Relaxed structures from a DFT study of interstitial Si at the perfect screw dislocation in Si (Fd-3m)

They can include metastable forms and reference structures, such as a clean host or a free molecule. Learned potentials proposed many of the starting structures, and made any amorphous part.

The defect in the dipole's cell (Si577, charge +2, net moment 0.9 μB), relaxed in r2SCAN:
577
Lattice="20.3435 -18.8596 1.9249 19.8426 18.8596 -1.9245 0 0 15.3992" pbc="T T T"
Si 28.888 9.819 -0.94
Si 13.274 8.996 -0.752
Si 13.272 6.632 -0.66
Si 26.648 9.098 -0.71
Si 15.498 9.781 -0.578
Si 15.499 12.14 -0.557
Si 24.412 13.009 -0.572
Si 17.761 5.877 -0.468
Si 24.427 5.938 -0.507
Si 19.972 9.04 -0.498
Si 22.193 9.845 -0.531
Si 22.189 12.204 -0.484
Si 17.721 12.934 -0.46
Si 24.438 3.583 -0.363
Si 19.979 6.682 -0.447
Si 22.227 2.77 -0.277
Si 17.788 3.522 -0.319
Si 17.705 15.288 -0.328
Si 19.916 16.104 -0.296
Si 13.568 -0.452 0.047
Si 15.732 0.362 -0.029
Si 22.242 0.417 -0.016
Si 32.546 0.365 0.027
Si 39.096 0.391 0.013
Si 19.867 18.455 -0.033
Si 26.649 -0.378 0.072
Si 5.6 0.441 0.081
Si 24.634 -3.509 0.388
Si 13.5 -2.812 0.362
Si 5.488 2.785 0.359
Si 34.548 3.495 0.42
Si 26.855 -2.704 0.528
Si 28.721 0.597 0.462
Si 11.316 -3.701 0.648
Si 32.332 2.684 0.575
Si 7.719 3.509 0.605
Si 11.305 -6.02 0.726
Si 7.71 5.883 0.694
Si 29.149 -6.667 0.807
Si 30.007 6.68 0.879
Si 9.926 9.012 0.943
Si 30.019 9.037 0.939
Si 9.925 6.65 1.034
Si 9.053 -6.682 1.052
Si 31.376 -5.917 1.113
Si 12.165 9.748 1.149
Si 31.393 -3.558 1.157
Si 27.753 6.026 1.203
Si 12.201 2.68 1.342
Si 27.74 3.71 1.301
Si 14.405 5.85 1.315
Si 25.538 9.865 1.259
Si 25.542 12.225 1.312
Si 6.764 -2.665 1.381
Si 16.627 6.647 1.428
Si 23.314 6.715 1.426
Si 16.622 9.005 1.367
Si 23.313 9.072 1.383
Si 18.844 9.805 1.424
Si 14.388 12.9 1.367
Si 4.546 -3.486 1.503
Si 33.611 -2.8 1.505
Si 14.42 3.49 1.479
Si 21.097 5.908 1.49
Si 18.838 12.161 1.463
Si 21.056 12.966 1.463
Si 10.286 -0.549 1.605
Si 18.908 2.737 1.644
Si 25.561 2.798 1.564
Si 21.118 3.552 1.633
Si 21.03 15.32 1.604
Si 33.629 -0.462 1.893
Si 23.325 -0.38 1.945
Si 2.209 0.415 1.913
Si 12.404 0.356 1.883
Si 18.966 0.387 1.923
Si 25.49 0.439 1.903
Si 35.808 0.368 1.943
Si 16.766 -0.431 1.962
Si 6.676 -0.34 2.03
Si 19.173 -16.118 2.194
Si 21.38 -15.303 2.208
Si 21.274 -3.54 2.207
Si 16.825 -2.785 2.188
Si 21.354 -12.948 2.338
Si 19.087 -6.698 2.339
Si 21.304 -5.895 2.345
Si 14.614 -3.589 2.293
Si 23.484 -2.725 2.252
Si 35.682 2.71 2.288
Si 4.365 3.572 2.287
Si 16.892 -12.211 2.386
Si 23.571 -12.147 2.408
Si 16.878 -9.855 2.433
Si 23.567 -9.79 2.436
Si 19.099 -9.054 2.385
Si 14.628 -5.945 2.426
Si 14.669 -13.008 2.488
Si 25.789 -6.631 2.497
Si 28.036 -3.497 2.547
Si 10.154 -2.772 2.516
Si 12.412 -9.089 2.637
Si 25.786 -8.985 2.566
Si 12.414 -6.741 2.638
Si 31.161 3.507 2.603
Si 28.025 -5.865 2.672
Si 8.811 2.866 2.652
Si 31.155 5.867 2.726
Si 8.71 0.561 2.933
Si 28.755 0.612 2.897
Si 28.89 9.833 2.918
Si 32.522 -6.768 3.04
Si 7.934 -5.864 3.044
Si 11.056 5.846 3.027
Si 30.273 -2.799 3.07
Si 28.911 2.911 3.143
Si 13.286 8.974 3.121
Si 7.947 -3.495 3.16
Si 11.058 3.481 3.178
Si 13.285 6.619 3.207
Si 26.653 6.731 3.186
Si 26.658 9.086 3.162
Si 24.433 5.938 3.347
Si 15.505 9.771 3.28
Si 22.188 9.839 3.321
Si 15.505 12.127 3.305
Si 24.407 13.001 3.275
Si 34.731 -3.607 3.42
Si 17.751 5.872 3.381
Si 19.97 6.678 3.403
Si 19.966 9.035 3.352
Si 22.186 12.197 3.366
Si 17.722 12.933 3.397
Si 36.939 -2.792 3.542
Si 3.396 -2.721 3.485
Si 15.557 2.704 3.469
Si 17.774 3.514 3.53
Si 24.451 3.583 3.484
Si 17.701 15.289 3.534
Si 22.241 2.77 3.578
Si 19.91 16.104 3.565
Si 3.244 -0.381 3.831
Si 36.924 -0.441 3.822
Si 26.748 -0.331 3.785
Si 15.598 0.361 3.838
Si 30.448 -0.59 3.942
Si 13.375 -0.457 3.934
Si 20.092 -0.402 3.869
Si 5.408 0.434 3.903
Si 22.28 0.419 3.854
Si 32.559 0.367 3.852
Si 39.115 0.383 3.857
Si 19.843 18.453 3.855
Si 22.5 -16.095 4.109
Si 17.944 -3.569 4.126
Si 20.152 -2.755 4.102
Si 18.05 -15.337 4.153
Si 24.636 -3.491 4.228
Si 13.488 -2.802 4.213
Si 5.472 2.792 4.214
Si 18.017 -12.982 4.29
Si 24.689 -12.934 4.335
Si 20.235 -12.177 4.274
Si 20.223 -9.82 4.311
Si 22.444 -9.018 4.347
Si 15.753 -6.724 4.338
Si 22.435 -6.659 4.292
Si 17.97 -5.924 4.259
Si 26.858 -2.672 4.338
Si 34.539 3.489 4.272
Si 15.759 -9.081 4.375
Si 24.657 -5.854 4.38
Si 32.322 2.681 4.412
Si 13.544 -12.233 4.457
Si 26.91 -12.154 4.499
Si 13.54 -9.882 4.516
Si 26.909 -9.8 4.505
Si 11.257 -3.526 4.463
Si 7.656 3.681 4.493
Si 11.265 -5.9 4.563
Si 7.667 6 4.561
Si 29.138 -9.053 4.739
Si 29.145 -6.697 4.653
Si 30.018 6.661 4.716
Si 9.926 9.018 4.795
Si 30.019 9.022 4.783
Si 9.049 -6.664 4.912
Si 31.404 -6.048 4.938
Si 31.427 -3.734 4.945
Si 9.919 6.662 4.881
Si 12.166 9.741 5.016
Si 27.798 5.909 5.066
Si 25.53 9.87 5.108
Si 6.774 -2.696 5.203
Si 12.21 2.648 5.223
Si 27.809 3.542 5.167
Si 14.404 5.835 5.182
Si 16.625 8.998 5.224
Si 23.311 9.067 5.234
Si 25.531 12.225 5.165
Si 14.382 12.897 5.221
Si 4.552 -3.502 5.344
Si 33.597 -2.828 5.336
Si 14.428 3.471 5.344
Si 21.094 5.907 5.339
Si 16.627 6.639 5.285
Si 23.312 6.709 5.276
Si 18.847 9.803 5.278
Si 18.845 12.16 5.315
Si 21.064 12.97 5.314
Si 25.581 2.793 5.411
Si 8.691 0.532 5.454
Si 18.905 2.737 5.489
Si 21.116 3.551 5.478
Si 21.045 15.327 5.452
Si 33.667 -0.476 5.708
Si 6.574 -0.372 5.737
Si 18.972 0.385 5.748
Si 25.664 0.45 5.717
Si 16.78 -0.432 5.764
Si 23.446 -0.372 5.784
Si 35.83 0.35 5.784
Si 2.203 0.412 5.82
Si 12.296 0.324 5.88
Si 19.173 -16.127 6.042
Si 16.823 -2.784 6.03
Si 21.382 -15.315 6.057
Si 14.612 -3.593 6.139
Si 21.277 -3.533 6.054
Si 23.489 -2.72 6.095
Si 35.678 2.689 6.13
Si 4.357 3.57 6.144
Si 21.355 -12.959 6.188
Si 16.889 -12.211 6.238
Si 19.1 -9.052 6.238
Si 19.089 -6.695 6.192
Si 21.307 -5.89 6.195
Si 14.669 -13.013 6.343
Si 23.573 -12.159 6.258
Si 16.879 -9.854 6.286
Si 23.562 -9.803 6.285
Si 25.778 -6.666 6.337
Si 14.63 -5.948 6.268
Si 30.412 -0.659 6.35
Si 25.788 -9.026 6.408
Si 12.407 -6.73 6.442
Si 27.997 -3.526 6.356
Si 8.821 2.756 6.361
Si 12.408 -9.087 6.46
Si 28.002 -5.889 6.507
Si 10.163 -2.883 6.509
Si 31.144 3.481 6.453
Si 31.141 5.85 6.575
Si 30.264 -2.941 6.769
Si 10.264 -0.577 6.785
Si 28.89 9.812 6.764
Si 32.521 -6.779 6.911
Si 7.917 -5.863 6.904
Si 11.04 5.848 6.873
Si 7.916 -3.497 7.04
Si 11.027 3.48 7.002
Si 26.655 6.72 6.998
Si 13.279 8.977 6.985
Si 26.656 9.072 6.991
Si 28.947 2.736 7.071
Si 13.274 6.618 7.062
Si 15.502 9.771 7.132
Si 24.412 13.011 7.132
Si 17.76 5.876 7.235
Si 24.437 5.926 7.191
Si 19.972 9.039 7.205
Si 22.193 9.844 7.172
Si 15.505 12.129 7.156
Si 22.191 12.203 7.218
Si 17.723 12.931 7.246
Si 34.712 -3.608 7.264
Si 3.417 -2.718 7.328
Si 15.578 2.706 7.33
Si 24.451 3.57 7.328
Si 19.978 6.681 7.255
Si 36.919 -2.793 7.4
Si 22.239 2.765 7.419
Si 17.788 3.521 7.384
Si 17.706 15.286 7.376
Si 19.915 16.104 7.406
Si 32.32 0.282 7.553
Si 28.871 0.414 7.647
Si 13.567 -0.453 7.75
Si 3.38 -0.376 7.69
Si 20.091 -0.403 7.705
Si 26.693 -0.387 7.739
Si 36.855 -0.447 7.705
Si 15.73 0.363 7.675
Si 22.304 0.413 7.674
Si 39.049 0.379 7.726
Si 19.853 18.456 7.665
Si 5.602 0.442 7.785
Si 22.488 -16.094 7.973
Si 18.042 -15.346 8
Si 17.942 -3.565 7.975
Si 20.155 -2.756 7.952
Si 18.012 -12.991 8.138
Si 20.23 -12.185 8.12
Si 22.428 -6.671 8.141
Si 17.964 -5.923 8.109
Si 24.612 -3.519 8.064
Si 13.501 -2.812 8.064
Si 5.488 2.787 8.061
Si 34.511 3.446 8.11
Si 24.686 -12.935 8.195
Si 20.22 -9.828 8.16
Si 15.752 -9.084 8.226
Si 22.44 -9.027 8.195
Si 15.744 -6.726 8.19
Si 24.648 -5.874 8.22
Si 26.825 -2.722 8.177
Si 32.29 2.61 8.236
Si 13.53 -12.234 8.306
Si 11.316 -3.702 8.35
Si 7.719 3.512 8.307
Si 26.901 -12.137 8.398
Si 13.524 -9.868 8.363
Si 26.9 -9.79 8.382
Si 11.305 -6.022 8.428
Si 7.71 5.887 8.397
Si 29.126 -6.691 8.499
Si 29.134 -9.049 8.593
Si 30.017 6.651 8.571
Si 9.922 9.022 8.647
Si 30.02 9.016 8.639
Si 9.924 6.657 8.738
Si 9.054 -6.687 8.755
Si 31.371 -6.003 8.778
Si 31.38 -3.673 8.755
Si 27.776 5.955 8.896
Si 12.152 9.779 8.869
Si 12.202 2.679 9.045
Si 27.764 3.615 8.963
Si 14.407 5.847 9.031
Si 25.542 9.855 8.953
Si 25.544 12.218 9.009
Si 6.766 -2.664 9.082
Si 16.628 6.646 9.133
Si 23.32 6.706 9.122
Si 16.625 9.003 9.075
Si 23.317 9.065 9.081
Si 18.846 9.804 9.127
Si 14.379 12.915 9.065
Si 4.548 -3.485 9.204
Si 33.561 -2.85 9.186
Si 14.421 3.488 9.188
Si 21.101 5.903 9.188
Si 18.841 12.16 9.165
Si 21.058 12.967 9.163
Si 10.285 -0.55 9.306
Si 18.913 2.734 9.342
Si 25.569 2.784 9.26
Si 21.125 3.546 9.328
Si 21.034 15.322 9.303
Si 33.407 -0.508 9.501
Si 23.394 -0.382 9.647
Si 35.658 0.33 9.638
Si 2.2 0.418 9.612
Si 12.403 0.355 9.584
Si 18.982 0.383 9.614
Si 25.585 0.434 9.61
Si 16.777 -0.433 9.657
Si 29.939 -0.412 9.653
Si 6.682 -0.338 9.73
Si 19.152 -16.129 9.899
Si 21.364 -15.311 9.912
Si 21.281 -3.541 9.908
Si 16.828 -2.788 9.888
Si 23.497 -2.731 9.95
Si 21.345 -12.955 10.04
Si 19.086 -6.704 10.04
Si 21.305 -5.898 10.046
Si 14.616 -3.592 9.994
Si 35.635 2.678 9.989
Si 4.366 3.58 9.986
Si 16.875 -12.232 10.086
Si 23.564 -12.152 10.109
Si 16.871 -9.87 10.133
Si 23.561 -9.794 10.136
Si 19.093 -9.063 10.086
Si 14.628 -5.949 10.126
Si 14.65 -13.044 10.183
Si 25.774 -6.634 10.191
Si 27.97 -3.497 10.183
Si 10.154 -2.773 10.216
Si 12.411 -9.099 10.336
Si 25.78 -8.988 10.264
Si 12.413 -6.748 10.339
Si 31.146 3.449 10.296
Si 28.006 -5.863 10.36
Si 30.18 -2.679 10.449
Si 8.814 2.87 10.352
Si 31.15 5.828 10.429
Si 8.714 0.564 10.633
Si 28.891 9.823 10.614
Si 7.934 -5.866 10.744
Si 11.058 5.853 10.728
Si 32.499 -6.721 10.758
Si 13.276 9.002 10.83
Si 26.661 9.068 10.85
Si 7.947 -3.497 10.86
Si 28.893 2.921 10.873
Si 11.06 3.486 10.878
Si 13.28 6.639 10.913
Si 26.662 6.707 10.869
Si 24.438 5.928 11.044
Si 15.502 9.785 10.98
Si 22.19 9.838 11.017
Si 15.498 12.143 11.004
Si 24.408 13.002 10.969
Si 34.716 -3.588 11.113
Si 17.755 5.869 11.081
Si 19.974 6.676 11.1
Si 19.97 9.033 11.051
Si 22.188 12.197 11.064
Si 17.72 12.938 11.095
Si 36.93 -2.788 11.239
Si 3.399 -2.716 11.182
Si 15.562 2.698 11.169
Si 17.777 3.511 11.227
Si 24.454 3.572 11.182
Si 17.703 15.294 11.227
Si 28.726 0.641 11.296
Si 22.243 2.764 11.274
Si 19.912 16.108 11.259
Si 3.249 -0.376 11.523
Si 36.872 -0.437 11.499
Si 15.601 0.355 11.531
Si 22.298 0.413 11.543
Si 39.081 0.384 11.542
Si 19.846 18.458 11.531
Si 13.377 -0.46 11.631
Si 20.105 -0.406 11.56
Si 26.656 -0.369 11.618
Si 32.485 0.342 11.608
Si 5.412 0.44 11.598
Si 22.499 -16.091 11.808
Si 17.948 -3.573 11.826
Si 20.16 -2.759 11.804
Si 18.015 -15.359 11.856
Si 24.638 -3.502 11.934
Si 13.487 -2.805 11.912
Si 5.477 2.799 11.91
Si 17.999 -13 11.99
Si 24.693 -12.924 12.034
Si 20.221 -12.189 11.974
Si 20.216 -9.829 12.012
Si 22.439 -9.024 12.048
Si 15.751 -6.732 12.038
Si 22.431 -6.665 11.995
Si 17.969 -5.93 11.959
Si 34.522 3.475 11.989
Si 15.753 -9.091 12.074
Si 24.655 -5.861 12.084
Si 26.868 -2.7 12.052
Si 13.535 -12.256 12.155
Si 26.916 -12.135 12.199
Si 13.535 -9.898 12.216
Si 26.918 -9.776 12.205
Si 11.256 -3.528 12.163
Si 32.275 2.69 12.165
Si 7.661 3.692 12.19
Si 29.145 -6.639 12.344
Si 11.264 -5.904 12.262
Si 7.674 6.013 12.259
Si 29.148 -9.009 12.437
Si 30.011 6.651 12.417
Si 9.929 9.046 12.488
Si 30.018 9.015 12.481
Si 9.049 -6.671 12.61
Si 31.36 -5.824 12.587
Si 31.355 -3.42 12.554
Si 9.924 6.683 12.577
Si 30.472 0.272 12.699
Si 12.145 9.837 12.694
Si 27.78 5.932 12.781
Si 25.53 9.87 12.795
Si 6.774 -2.694 12.901
Si 12.212 2.648 12.921
Si 27.78 3.576 12.9
Si 14.407 5.833 12.873
Si 16.625 9.002 12.919
Si 23.311 9.067 12.93
Si 25.531 12.225 12.857
Si 14.373 12.938 12.911
Si 4.553 -3.5 13.04
Si 33.597 -2.751 13.02
Si 14.43 3.47 13.04
Si 21.095 5.906 13.035
Si 16.628 6.641 12.981
Si 23.312 6.71 12.97
Si 18.848 9.804 12.974
Si 18.845 12.163 13.01
Si 21.064 12.971 13.01
Si 25.562 2.792 13.124
Si 21.045 15.329 13.148
Si 8.692 0.535 13.152
Si 18.905 2.736 13.186
Si 21.116 3.55 13.174
Si 6.575 -0.37 13.433
Si 33.698 -0.409 13.448
Si 18.968 0.383 13.434
Si 16.778 -0.436 13.456
Si 23.389 -0.378 13.515
Si 2.206 0.416 13.505
Si 35.863 0.381 13.496
Si 25.579 0.451 13.496
Si 12.298 0.324 13.577
Si 19.168 -16.126 13.737
Si 16.822 -2.787 13.727
Si 21.38 -15.314 13.753
Si 14.611 -3.596 13.837
Si 21.283 -3.537 13.76
Si 23.499 -2.724 13.809
Si 35.697 2.717 13.84
Si 4.362 3.575 13.84
Si 21.356 -12.957 13.885
Si 16.88 -12.221 13.94
Si 19.095 -9.057 13.938
Si 19.086 -6.699 13.893
Si 21.306 -5.894 13.899
Si 14.653 -13.021 14.048
Si 23.576 -12.152 13.957
Si 16.873 -9.861 13.985
Si 23.569 -9.795 13.985
Si 25.79 -6.645 14.045
Si 14.628 -5.951 13.966
Si 25.796 -9.009 14.111
Si 12.405 -6.734 14.14
Si 28.011 -3.487 14.091
Si 8.822 2.76 14.057
Si 12.405 -9.092 14.157
Si 28.019 -5.857 14.22
Si 10.162 -2.883 14.207
Si 31.103 3.484 14.206
Si 31.126 5.858 14.29
Si 30.267 -2.832 14.536
Si 10.265 -0.576 14.483
Si 32.48 -6.644 14.582
Si 7.917 -5.863 14.599
Si 11.041 5.853 14.565
Si 7.915 -3.497 14.737
Si 11.029 3.484 14.696
Si 26.635 6.757 14.7
Si 28.889 2.775 14.832
Si 30.463 -0.528 14.871
Si 34.706 -3.566 14.957
Si 3.418 -2.718 15.025
Si 15.579 2.703 15.025
Si 36.927 -2.778 15.09
Si 3.377 -0.375 15.383
Si 20.05 -0.404 15.406
Si 36.919 -0.433 15.392
Si 22.494 -16.09 15.666
Si 18.059 -15.329 15.698
Si 17.938 -3.567 15.673
Si 20.149 -2.757 15.651
Si 18.021 -12.978 15.837
Si 20.238 -12.176 15.819
Si 22.435 -6.664 15.843
Si 17.96 -5.924 15.809
Si 24.693 -12.928 15.893
Si 20.225 -9.821 15.859
Si 15.749 -9.085 15.925
Si 22.446 -9.02 15.895
Si 15.741 -6.726 15.889
Si 24.657 -5.866 15.93
Si 13.521 -12.233 16.012
Si 26.908 -12.127 16.096
Si 13.52 -9.867 16.063
Si 26.911 -9.777 16.082
Si 29.146 -9.031 16.293
